Relaxed structures from a DFT study of Ca at the coincidence interface of Cu(111) with Ru(0001)

They can include metastable forms and reference structures, such as a clean host or a free molecule. Learned potentials proposed many of the starting structures, and made any amorphous part.

A slab (CaCu91Ru48), relaxed in r2SCAN with the first 25 atoms held:
140
Lattice="8.8487 2.1895 0 -6.3205 6.5684 0 0 0 34.05" pbc="T T F"
Ru 1.866 1.82 12.896
Ru -0.639 2.51 12.896
Ru 6.286 2.876 12.884
Ru 3.737 3.631 12.874
Ru 1.248 4.398 12.884
Ru -1.245 5.075 12.879
Ru 5.706 5.415 12.874
Ru -3.764 5.81 12.884
Ru 3.176 6.228 12.874
Ru -6.305 6.564 12.896
Ru 0.625 6.947 12.879
Ru -1.93 7.631 12.879
Cu 0.414 1.442 15.114
Cu 5.542 1.466 15.132
Cu 0.399 5.747 15.132
Cu -2.17 5.871 15.132
Cu 3.009 1.429 15.15
Cu 1.751 3.516 15.176
Cu -0.872 3.696 15.15
Cu 6.798 3.752 15.176
Cu -4.779 5.815 15.176
Cu 1.633 7.959 15.15
Cu 4.342 3.646 15.269
Cu -3.458 3.742 15.269
Cu 2.887 5.697 15.269
Ru 3.357 2.174 6.508
Ru 0.828 2.9 6.508
Ru 7.785 3.263 6.508
Ru -1.699 3.627 6.508
Ru 5.254 3.995 6.511
Ru 2.727 4.726 6.51
Ru 0.198 5.454 6.505
Ru -2.33 6.186 6.505
Ru 4.624 6.55 6.511
Ru -4.856 6.917 6.508
Ru 2.099 7.28 6.508
Ru -0.433 8.009 6.505
Ru 1.885 1.807 8.612
Ru -0.643 2.535 8.613
Ru 6.309 2.902 8.607
Ru 3.78 3.632 8.605
Ru 1.255 4.361 8.606
Ru -1.275 5.088 8.599
Ru 5.677 5.453 8.605
Ru -3.803 5.819 8.607
Ru 3.152 6.186 8.604
Ru 0.624 6.916 8.599
Ru -1.908 7.646 8.599
Ru 2.519 8.74 8.612
Ru 3.361 2.171 10.775
Ru 0.833 2.907 10.78
Ru 7.785 3.262 10.781
Ru -1.691 3.63 10.775
Ru 5.255 3.99 10.788
Ru 2.728 4.734 10.787
Ru 0.201 5.462 10.753
Ru -2.318 6.185 10.753
Ru 4.636 6.55 10.787
Ru -4.848 6.915 10.78
Ru 2.1 7.283 10.775
Ru -0.432 8.005 10.754
Cu 1.68 0.729 17.213
Cu 0.392 2.889 17.212
Cu 8.014 2.883 17.213
Cu -0.878 5.097 17.229
Cu -2.095 7.297 17.229
Cu 0.419 7.25 17.23
Cu -2.123 2.917 17.258
Cu 2.962 2.894 17.258
Cu 5.52 2.888 17.273
Cu 1.644 5.048 17.269
Cu -3.396 5.137 17.27
Cu 4.207 5.087 17.315
Cu 2.93 7.26 17.257
Cu -0.857 2.152 19.298
Cu 1.668 2.17 19.297
Cu 4.212 2.17 19.32
Cu 6.749 2.15 19.314
Cu 0.391 4.345 19.306
Cu 5.475 4.349 19.338
Cu -2.126 4.36 19.314
Cu 2.935 4.351 19.332
Cu -5.901 6.542 19.299
Cu -0.854 6.545 19.303
Cu 1.677 6.533 19.313
Cu -3.38 6.567 19.311
Cu 4.207 6.551 19.333
Cu 0.406 1.421 21.366
Cu 2.931 1.435 21.38
Cu 5.465 1.427 21.382
Cu -3.382 3.619 21.393
Cu -0.864 3.61 21.366
Cu 1.667 3.615 21.37
Cu 4.202 3.618 21.395
Cu 6.732 3.609 21.387
Cu -4.646 5.812 21.382
Cu -2.126 5.813 21.372
Cu 0.405 5.806 21.366
Cu 2.942 5.808 21.385
Cu 1.679 7.989 21.38
Cu 1.665 0.692 23.45
Cu -2.122 2.882 23.448
Cu 0.402 2.877 23.419
Cu 2.931 2.889 23.448
Cu 7.991 2.873 23.448
Cu -0.866 5.077 23.418
Cu 1.672 5.077 23.422
Cu -2.133 7.271 23.447
Cu 0.403 7.263 23.442
Cu 5.462 2.884 23.462
Cu -3.39 5.083 23.454
Cu 4.205 5.08 23.458
Cu 2.941 7.265 23.454
Cu 0.4 4.336 25.444
Cu -0.858 2.133 25.486
Cu 1.66 2.139 25.488
Cu 6.721 2.139 25.524
Cu 4.186 2.153 25.525
Cu -2.132 4.345 25.488
Cu 2.937 4.349 25.491
Cu 5.465 4.34 25.528
Cu -5.919 6.527 25.532
Cu -3.392 6.528 25.53
Cu -0.878 6.529 25.483
Cu 1.676 6.528 25.486
Cu 4.195 6.527 25.535
Cu -0.887 3.588 27.487
Cu 1.687 3.59 27.49
Cu 0.399 5.821 27.48
Cu 0.401 1.438 27.596
Cu 2.925 1.411 27.576
Cu 5.455 1.409 27.571
Cu -3.392 3.607 27.579
Cu 4.19 3.607 27.573
Cu 6.726 3.602 27.572
Cu -4.655 5.793 27.576
Cu -2.106 5.779 27.595
Cu 2.906 5.781 27.597
Cu 1.669 7.98 27.576
Ca 0.392 4.355 29.77
